clean (101) face of TiO2 in the anatase structure, I atom (in H2ISi; bonded to Si, and to Ti of the surface) of reacted SiH2I2 (split into H2ISi (on O and Ti) and I (on Ti)), adsorbed at a surface density of 0.86 × 10¹⁴ per cm² by PBEsol ΔSCF on r2SCAN+rVV10 geometries (remark: not checked against measurements; other products may be lower) → I 3d5/2 XPS chemical shift referenced to the I atom bonded to Si in the free SiH2I2 molecule -1.04 eV
bare NiSi(010), in the setting Pnma, whose b is the shortest axis, I atom (in HfI2; bonded to Hf, and to Ni of the surface; one of 2 alike) of reacted HfI4 (split into HfI2 (on Ni and Si), I (on Ni) and I (on Si)), coverage 0.89 per nm² by PBEsol ΔSCF on r2SCAN+rVV10 geometries (remark: not checked against measurements; the thin slab distorts; the surface is metastable, as it has a lower form; other products may be lower) → ΔBE(I 3d5/2) vs. I bonded to Hf in HfI4(g) (adsorbate-free surface work function Φ added) -2.18 eV
(111) surface of iridium with 25% of its fcc hollows occupied by oxygen in a 2×2 superstructure, I atom (in I3Ti; bonded to Ti) of reacted TiI4 (split into I3Ti (on Ir and O) and I (on Ir)), adsorbed at a surface density of 0.98 × 10¹⁴ per cm² by PBEsol ΔSCF on r2SCAN+rVV10 geometries (remark: not checked against measurements; other products may be lower) → core-level I 3d5/2 binding-energy shift (relative to I bonded to Ti in gaseous titanium tetraiodide, after adding the adsorbate-free surface's work function) -1.86 eV
bare (0001)-oriented cobalt surface, I atom (bonded to Si, and to 2 Co of the surface; one of 2 alike) of intact adsorbed SiH2I2, adsorbed at a surface density of 1.19 × 10¹⁴ per cm² by r2SCAN ΔSCF on r2SCAN+rVV10 geometries (remark: not checked against measurements; at best metastable, as a reacted form is lower) → ΔBE(I 3d5/2) vs. I bonded to Si in SiH2I2(g) (adsorbate-free surface work function Φ added) -0.89 eV, I 3d5/2 BE shift, initial-state part (adsorbate-free surface WF added, reference: I bonded to Si in gas-phase SiH2I2) 2.10 eV, I 3d5/2 BE shift due to final-state effects, referenced to I bound to Si in SiH2I2 vapor (WF of the adsorbate-free surface added to the BE) -2.99 eV
clean (10-10)-oriented AlN surface, I atom (bonded to Al of the surface) of reacted SiH2I2 (split into H2ISi (on Al and N) and I (on Al)), adsorbed at a surface density of 1.08 × 10¹⁴ per cm² by r2SCAN ΔSCF on r2SCAN+rVV10 geometries (remark: not checked against measurements; other products may be lower) → I 3d5/2 XPS chemical shift referenced to the I atom bonded to Si in the free SiH2I2 molecule -2.12 eV, I 3d5/2 CLS in the initial-state approximation, relative to I bonded to Si in isolated SiH2I2 molecules -0.71 eV, final-state component ΔE_final of the I 3d5/2 shift from I bonded to Si in SiH2I2 gas -1.41 eV